[r2SCAN] Rb4V2O7 (P-3m1, no. 164) (remark: or more): maximum eigenvalue of the hole effective-mass tensor = 50 m₀
[r2SCAN, harmonic] Zr3TcOs2 (P-3m1, no. 164): r2SCAN-calculated lowest optical vibrational frequency at Γ (minus sign for imaginary modes) = 137 cm-1, r2SCAN wavenumber of the highest optical mode at Γ excluding the non-analytical term = 224 cm-1, lowest cell-doubling phonon frequency (r2SCAN, negative if imaginary) = 83 cm-1, frequency of the most unstable phonon mode from r2SCAN (negative, or 0 if all modes are stable) = 0 cm-1, highest lattice vibrational frequency from the r2SCAN meta-GGA = 289 cm-1, avg. phonon freq. (DFT, r2SCAN) = 170 cm-1
[r2SCAN+rVV10] NaAsSe2 (Pm, no. 6): mass density = 4.29 g cm⁻³, energy above the lowest-energy combination of other phases = 21 meV atom⁻¹, atomisation energy per atom = 3.02 eV per atom
[HSE06] CaSnSe2 (R-3m, no. 166): total magnetic moment per atom = 0.00 μB/atom
[r2SCAN+rVV10] SnGe2Cl6 (P-31m, no. 162): E_f = -0.94 eV per atom
[r2SCAN] Li3AlP2 (Ibam, no. 72): total magnetic moment per atom = 0.00 μB/atom
[r2SCAN] BaAuPb3 (P4/nmm, no. 129): E_f = -0.45 eV per atom
[r2SCAN] RhPdP3Se (Pc): E_f = -0.59 eV per atom
[r2SCAN+rVV10] CsMn4As3 (P4/mmm, no. 123): average volume per atom = 23.1 Å³/atom
[r2SCAN+rVV10] SrMg2In2 (I4/mmm): fraction of incident solar radiation absorbed by a flat surface = 41 %, plasmonic figure of merit −ε′/ε″ at 300 nm = 0.93
[r2SCAN+rVV10] AcTe2Se (Cmcm, no. 63), NM calculation: average volume per atom = 31.6 Å³/atom
[r2SCAN+rVV10] MoO3·H2O (Cc, no. 9): static dielectric constant ε0 = 10.7